| Crystal | Symmetry | System | Method | Remark | Result |
|---|---|---|---|---|---|
| NiNdGe3 | Cmmm, #65 | - | r2SCAN+rVV10 | - | rigidity modulus 74 GPa; Young's modulus 181 GPa |
| Nb2TaB6 | P6/mmm, #191 | (10-13) slab | r2SCAN | - | vacuum work function 4.35 eV |
| Th4CS3 | Cmmm, #65 | - | r2SCAN | - | total magnetic moment per atom 0.00 μB/atom |
| Nb3Ag2TeS6 | Amm2, #38 | - | r2SCAN | - | total magnetic moment per atom 0.00 μB/atom |
| Co2Sn | Cmcm | (011) surface | r2SCAN | - | vacuum work function 4.45 eV |
| SnLi2F6 | P-31m, #162 | - | r2SCAN+rVV10 | - | formation enthalpy -3.03 eV/atom |
| Al4Co25 | I-43m, #217 | - | r2SCAN | - | total magnetic moment per atom 1.48 μB/atom |
| Ga2Ti6N | P-3m1, #164 | (02-21) slab | r2SCAN | - | γ_surf 2.06 J m-2 |
| Co13Fe2 | P-1, #2 | - | r2SCAN | - | rigidity modulus 81 GPa; Young's modulus 214 GPa |
| YKTe2 | R-3m, #166 | - | r2SCAN+rVV10 | - | crystal density 4.55 g/cm³; energy relative to the most stable decomposition products -161 meV atom⁻¹; atomization energy per atom 4.23 eV/atom |
| CuAuSn | I4/mmm | - | PBEsol | - | rigidity modulus 35 GPa; Young's modulus 95 GPa |
| Cd3Pt2Tb3 | P-62m, #189 | - | r2SCAN | 4f moments left out | total magnetic moment per atom 0.00 μB/atom |